Simulation summary

Compound & Symmetry & Method & Remark & Result \\
\hline
AlSc$_{2}$YN$_{4}$ & Cccm, #66 & DFT (r2SCAN) & doubtful: it includes the strain energy of another functional's geometry & configurational energy (I4/mmm ordering taken as zero) 29.09 meV per atom \\
ordered Ge$_{0.5}$Si$_{0.5}$O$_{2}$ & Cc, #9 & RPBE & - & calculated bandgap energy 4.28 eV \\